BEEF-vdW run on hexagonal Cu2Ti [P6_3/mmc] finished: mean density of states in a window of roughly ±0.4 eV centred on E_F = 0.944 states/eV per atom, electron spin polarization in an energy window around E_F = 26.16 %, max. atomic spin moment m_s = 1.048 Bohr magnetons
DFT-PBEsol run on trigonal ZrHf2SiC4 [P3m1] finished: calculated electronic band gap = 0.93 eV
DFT-r2SCAN run on trigonal PdLiKCl6 (11-20) surface [P312], 9.4 Å film finished: surface energy γ = 0.40 J/m^2
DFT-r2SCAN run on SrMgCuF8 [Cm] (remark: doubtful: it includes the strain energy of another functional's geometry) finished: heat of formation = -2.69 eV per atom
DFT-r2SCAN run on hexagonal Mn6ScGe6 [P6/mmm], arsenic-on-germanium substitution (site 3 of 3), 1 in 18 finished: cell length a = 5.102 Å, lattice parameter c = 8.134 Å, ⟨d⟩ from the doped site to its 8 NNs = 2.654 Å, volume change per atom = 0.069 %
r2SCAN-L run on tetragonal InPd2Y2 (100) surface [P4/mbm], 15.3 Å film finished: work function Φ = 3.25 eV
DFT-r2SCAN run on tetragonal AlPd7Ge2 [I4/mmm], arsenic-on-germanium substitution, 1 in 6 finished: mean density of states in a window of roughly ±0.4 eV centred on E_F = 0.310 states/eV per atom
DFT-HSE06 run on Mn3AlB4 [Pmmm], neutral Al-on-B antisite (3-fold site), 32-atom cell finished: mean density of states in a window of roughly ±0.4 eV centred on E_F = 0.259 states/eV per atom, electron spin polarization in an energy window around E_F = -38.92 %, net spin magnetic moment per cell = 28.83 Bohr magnetons, max. atomic spin moment m_s = 2.733 Bohr magnetons
DFT-HSE06 run on tetragonal GaBP2 [P-4m2], neutral interstitial krypton atom, 32-atom cell finished: calculated largest gap near E_F = 0.965 eV, calculated HOMO-LUMO energy gap ΔE_HL = 0.965 eV
DFT-PBEsol run on MgSc2Ru4Al [P4/mmm], neutral Sc-on-Mg antisite, 32-atom cell, from the pure elements finished: defect formation enthalpy ΔH_f = -1.61 eV
DFT (LDA) run on stannite CdAg2GeSe4 (100) surface, 14.7 Å film finished: ionization potential (IP) = 5.89 eV
DFT-r2SCAN run on Sc5SiSe2S2 [C2/m] finished: average distance from Se to its 6 nearest neighbors = 2.733 Å, average distance from S to its 6 nearest neighbors = 2.669 Å